DFT results

formula; space group; case; theory; remark; WF [eV]
MnFe3Co2; Cmmm; (010)-oriented surface, 11.9 Å film; r²SCAN; -; 4.76
RuRh2Pt6; C2/m; (010) surface, 5.8 Å film; r²SCAN+SOC; -; 5.41
Sc2Pt5Zn; -; (100)-cut slab, about 8 Å thick (on the ordered crystal's own axes), with Ir for the outermost Pt; HSE; -; 4.04
Ta2RuPt; I4/mmm; (100)-oriented surface, 8.1 Å film; HSE; -; 4.58
Nb8In; I4/mmm; (100)-oriented surface, 19.7 Å film; r²SCAN; -; 3.86
NiSn6Bi; C2/m; (110)-oriented surface, 3.4 Å film; r²SCAN; doubtful; 4.53
Ag6InAl; R-3; (11-20) surface, 7.6 Å film; SOGGA; -; 4.31
Mg6RhAg; I4/mmm; (100)-oriented surface, 9.1 Å film; HSE; -; 3.87
Zr2VTe6; C2/m; sheet, 1 layer; r²SCAN+rVV10; -; 5.36
PdAuCuSn2; P3m1; (11-20)-oriented surface, 8.8 Å film; GGA-PBEsol; -; 4.54
MgY3Pd2CuAl2; Amm2; (110) surface, 5.7 Å film; HSEsol; -; 3.29
Pd7Au3; C2/m; (100)-oriented surface, 14.0 Å film; optB88-vdW; -; 5.12
Cu4Zn3Al2; P-3m1; (10-10)-oriented surface, 14.3 Å film; r²SCAN; doubtful: the cells may differ in a second way, such as a distortion that only some of them made, so their differences needn't come from the stated change; 4.37
LaAu2ZnAl; -; (100) film, about 8 Å thick, with Ge for the outermost Al; WC; -; 3.44
CoPt3; -; (111)-cut slab, about 11 Å thick, with Ti for the outermost Co; r²SCAN; -; 5.34
LaRhNiSi2; I-4m2; (100) surface, 8.1 Å film; DFT-LDA; -; 4.15